Computed values

According to r2SCAN + SOC, holes in ErAl3(BO3)4 (R32) (remark: The holes are so heavy that they may hop rather than move in bands, which the calculation assumes) has a maximum PF/τ at 300 K of 2.8 ×10¹⁰ W/(m K² s), a maximum PF/τ at 600 K of 5.1 ×10¹⁰ W/(m K² s) and a maximum PF/τ at 900 K of 9.1 ×10¹⁰ W/(m K² s). At the HSE06 level, CsCl-type CaTe shows an electronic part of the relative permittivity (ε_el) of 7.55, a refraction index of 2.75, a birefringence of 0.000, a reflectance R (hν < E_g) of 0.218 and an electronic contribution to the polarizability of 9.69 Å³ per formula unit. At the r2SCAN level, CrP2 (C2/m) shows a superconducting critical temperature T_c at μ* = 0.10 of 0.00 K and a superconducting critical temperature T_c at μ* = 0.16 of 0.00 K. According to r2SCAN, ScCuSrSe2S (Cmcm) has a square root of the per-axis mean-square displacement (MSD) of Sr at 0 K of 0.045 angstrom, a square root of the per-axis mean-square displacement (MSD) of Cu at 0 K of 0.050 angstrom, a square root of the per-axis mean-square displacement (MSD) of Sc at 0 K of 0.048 angstrom, a square root of the per-axis mean-square displacement (MSD) of Se at 0 K of 0.042 angstrom and a square root of the per-axis mean-square displacement (MSD) of S at 0 K of 0.049 angstrom. According to r2SCAN+rVV10, Zn4TeSe3 (P-43m) has a square root of the per-axis mean-square displacement (MSD) of Zn at 0 K of 0.049 angstrom, a square root of the per-axis mean-square displacement (MSD) of Te at 0 K of 0.038 angstrom and a square root of the per-axis mean-square displacement (MSD) of Se at 0 K of 0.042 angstrom. At the r2SCAN level, Zn3Hf3N (Fd-3m) (at 300 K) shows a median mean free path of heat-carrying phonons of 35 nm, a median v_g of heat-carrying phonons of 2.4 km s⁻¹ and a median τ_ph (heat carriers) of 18 ps. According to HSE06 + SOC, electrons in L12 Pt3Pb (Pm-3m) has a Seebeck coefficient S at T = 600 K and doping concentration 1e+18 cm⁻³ of 26 μV K⁻¹, a Seebeck coefficient S at T = 600 K and doping concentration 1e+19 cm⁻³ of 26 μV K⁻¹, a Seebeck coefficient S at T = 600 K and doping concentration 1e+20 cm⁻³ of 18 μV K⁻¹ and a Seebeck coefficient S at T = 600 K and doping concentration 1e+21 cm⁻³ of -49 μV K⁻¹. According to HSE06 + SOC, CB electrons in ZnCd2Te3 (Cc) has a Seebeck coefficient S at T = 900 K and doping concentration 1e+18 cm⁻³ of -356 μV K⁻¹ and a Seebeck coefficient S at T = 900 K and doping concentration 1e+19 cm⁻³ of -174 μV K⁻¹.